DFT results

Ba<sub>2</sub>TaO<sub>4</sub> (barium tantalum oxide) in I4/mmm, under uniaxial strain of -0.8% in the [001] direction | DFT-PBEsol | electronic DOS in a window of about ±0.2 eV centered on the Fermi energy 0.295 states/eV per atom | strain energy 0.442 meV per atom | uniaxial stress (tension positive) -1.442 GPa
Nb4Pd3 in P6/mmm | DFT-PBEsol | electronic DOS in a window of about ±0.2 eV centered on the Fermi energy 0.864 states/eV per atom | Hill shear modulus 108.2 GPa | E<sub>Hill</sub> 277.8 GPa | single-crystal elastic constant C11 392.7 GPa | single-crystal elastic constant C12 131.9 GPa | single-crystal elastic constant C13 118.4 GPa
LuCoC<sub>2</sub> (lutetium cobalt carbide) in P4/nmm | DFT-r2SCAN | electronic DOS in a window of about ±0.2 eV centered on the Fermi energy 0.171 states/eV per atom | Hill shear modulus 114.4 GPa | E<sub>Hill</sub> 290.0 GPa | single-crystal elastic constant C11 344.4 GPa | single-crystal elastic constant C12 151.8 GPa | single-crystal elastic constant C13 118.8 GPa
PtNi<sub>9</sub> intermetallic in P-6m2, spin-paired calculation | DFT-r2SCAN (remark: doubtful: the average over energy may be far from the value at the Fermi level itself, and can even change the other way) | electronic DOS in a window of about ±0.2 eV centered on the Fermi energy 3.305 states/eV per atom
TiTaNbCo in F-43m, on the lattice of TiTaMoCo | r2SCAN+SOC | electronic DOS in a window of about ±0.2 eV centered on the Fermi energy 0.876 states/eV per atom | maximum atom-resolved spin moment 0.578 Bohr magnetons | maximum on-site orbital magnetic moment (absolute value) 0.043 Bohr magnetons
CdZnSe<sub>2</sub> (cadmium zinc selenide) in P4/mmm | N12 | electronic DOS in a window of about ±0.2 eV centered on the Fermi energy 0.323 states/eV per atom | avg. Fermi velocity v<sub>F</sub> 3.698 10⁵ m/s | Hill shear modulus 29.08 GPa | E<sub>Hill</sub> 76.24 GPa | single-crystal elastic constant C11 105.7 GPa | single-crystal elastic constant C12 49.56 GPa
FeZn2Al6 in P-62m, +0.5% biaxial strain in the (0001) plane | DFT-r2SCAN | electronic DOS in a window of about ±0.2 eV centered on the Fermi energy 0.372 states/eV per atom | strain energy 0.509 meV per atom | direction-averaged in-plane stress σ<sub>ip</sub> (positive for tension) 1.185 GPa
Ru2MoCrN4 in P-6m2 | DFT-HSE06 | electronic DOS in a window of about ±0.2 eV centered on the Fermi energy 0.627 states/eV per atom
C<sub>3</sub>Si<sub>5</sub> in P-4m2 | DFT-PBEsol (remark: doubtful) | electronic DOS in a window of about ±0.2 eV centered on the Fermi energy 0.291 states/eV per atom
C<sub>2</sub>Ga<sub>2</sub>TiZr<sub>3</sub> in P3m1 | DFT-r2SCAN | electronic DOS in a window of about ±0.2 eV centered on the Fermi energy 0.325 states/eV per atom | Hill shear modulus 97.41 GPa | E<sub>Hill</sub> 236.1 GPa | single-crystal elastic constant C11 284.3 GPa | single-crystal elastic constant C12 70.68 GPa | single-crystal elastic constant C13 71.23 GPa
TiPtNiHg intermetallic in I-4m2 | BEEF-vdW | electronic DOS in a window of about ±0.2 eV centered on the Fermi energy 1.022 states/eV per atom | avg. Fermi velocity v<sub>F</sub> 1.404 10⁵ m/s
LaPtGaN (lanthanum platinum gallium nitride) in P4/nmm, under uniaxial strain of +1.2% in the [100] direction | MN12-L | electronic DOS in a window of about ±0.2 eV centered on the Fermi energy 0.293 states/eV per atom
Zr<sub>3</sub>Pd<sub>4</sub>In<sub>2</sub> intermetallic in P-3m1, under an applied pressure of 3 GPa | DFT-PBEsol | electronic DOS in a window of about ±0.2 eV centered on the Fermi energy 0.533 states/eV per atom
In<sub>4</sub>Sn<sub>3</sub> intermetallic in R-3m | DFT-r2SCAN | electronic DOS in a window of about ±0.2 eV centered on the Fermi energy 0.516 states/eV per atom
NbMoInC (niobium molybdenum indium carbide) in P-3m1 | DFT-r2SCAN | electronic DOS in a window of about ±0.2 eV centered on the Fermi energy 0.502 states/eV per atom
Ta<sub>4</sub>Pt<sub>5</sub> intermetallic in I4/mmm, in the unit cell of Ta<sub>4</sub>Co<sub>5</sub> | DFT-PBEsol | electronic DOS in a window of about ±0.2 eV centered on the Fermi energy 0.766 states/eV per atom
AgInTe<sub>2</sub> (silver indium telluride) in P3m1, (0001) in-plane biaxial strain of +1.6% | DFT-PBEsol | electronic DOS in a window of about ±0.2 eV centered on the Fermi energy 0.171 states/eV per atom | avg. Fermi velocity v<sub>F</sub> 2.892 10⁵ m/s | strain energy 4.172 meV per atom | direction-averaged in-plane stress σ<sub>ip</sub> (positive for tension) 1.234 GPa
ZrTiIr intermetallic in Imma, (001) in-plane biaxial strain of -1% | DFT-PBEsol | electronic DOS in a window of about ±0.2 eV centered on the Fermi energy 0.804 states/eV per atom | strain energy 2.972 meV per atom | direction-averaged in-plane stress σ<sub>ip</sub> (positive for tension) -2.673 GPa
Fe<sub>6</sub>AlSi (iron aluminum silicide) in P-6m2 | PBEsol+SOC | electronic DOS in a window of about ±0.2 eV centered on the Fermi energy 0.945 states/eV per atom | maximum atom-resolved spin moment 2.010 Bohr magnetons | maximum on-site orbital magnetic moment (absolute value) 0.053 Bohr magnetons
CoPtNiSi₃ in Pmm2, No. 25, (100) plane strained biaxially by -1% | DFT (LDA) | electronic DOS in a window of about ±0.2 eV centered on the Fermi energy 0.555 states/eV per atom
YGaSnSi in P4/mmm, +3% biaxial strain in the (110) plane | SG4 | electronic DOS in a window of about ±0.2 eV centered on the Fermi energy 0.422 states/eV per atom | strain energy 15.75 meV per atom | direction-averaged in-plane stress σ<sub>ip</sub> (positive for tension) 4.184 GPa
Ti<sub>3</sub>Sn intermetallic in Pm-3m, (110) in-plane biaxial strain of -2.4% | DFT-HSE06 | electronic DOS in a window of about ±0.2 eV centered on the Fermi energy 0.806 states/eV per atom | strain energy 17.44 meV per atom | direction-averaged in-plane stress σ<sub>ip</sub> (positive for tension) -6.684 GPa
Ge<sub>2</sub>SSnTe<sub>2</sub> in P-3m1, under an applied pressure of 3 GPa | DFT-HSE06 | electronic DOS in a window of about ±0.2 eV centered on the Fermi energy 0.021 states/eV per atom
YPt2Ge2 in P4/nmm, on the lattice of UPt2Ge2 | DFT-PBEsol | electronic DOS in a window of about ±0.2 eV centered on the Fermi energy 0.531 states/eV per atom
BF2 in P42/mnm | rev-vdW-DF2 (remark: doubtful: two programs disagree under rev-vdW-DF2) | electronic DOS in a window of about ±0.2 eV centered on the Fermi energy 0.764 states/eV per atom
W2Co3PtNi2 in Pmm2, -0.75% uniaxial strain along [001] | N12 | electronic DOS in a window of about ±0.2 eV centered on the Fermi energy 0.808 states/eV per atom | strain energy 0.602 meV per atom | uniaxial stress (tension positive) -1.825 GPa
NiIr<sub>2</sub>Si<sub>2</sub> (nickel iridium silicide) in P-3m1, in the unit cell of RuIr<sub>2</sub>Si<sub>2</sub> | LDA (VWN) | electronic DOS in a window of about ±0.2 eV centered on the Fermi energy 0.566 states/eV per atom
CSi in P-4m2, (001) in-plane biaxial strain of +1% | DFT-r2SCAN | electronic DOS in a window of about ±0.2 eV centered on the Fermi energy 0.257 states/eV per atom | strain energy 1.486 meV per atom | direction-averaged in-plane stress σ<sub>ip</sub> (positive for tension) 2.069 GPa
orthorhombic BCr | r2SCAN+rVV10 | electronic DOS in a window of about ±0.2 eV centered on the Fermi energy 0.599 states/eV per atom | avg. Fermi velocity v<sub>F</sub> 3.635 10⁵ m/s
CoGaAl<sub>2</sub> intermetallic in Cmcm, (010) in-plane biaxial strain of -3% | DFT-r2SCAN | electronic DOS in a window of about ±0.2 eV centered on the Fermi energy 0.306 states/eV per atom | strain energy 16.37 meV per atom | direction-averaged in-plane stress σ<sub>ip</sub> (positive for tension) -6.736 GPa
Nb<sub>3</sub>In intermetallic in Pm-3n, (001) in-plane biaxial strain of +1% | MS0 | electronic DOS in a window of about ±0.2 eV centered on the Fermi energy 1.448 states/eV per atom | strain energy 2.738 meV per atom | direction-averaged in-plane stress σ<sub>ip</sub> (positive for tension) 2.549 GPa
V3PtB4 in Pmmm, -3% biaxial strain in the (001) plane | DFT-PBEsol | electronic DOS in a window of about ±0.2 eV centered on the Fermi energy 0.772 states/eV per atom | strain energy 19.51 meV per atom | direction-averaged in-plane stress σ<sub>ip</sub> (positive for tension) -10.57 GPa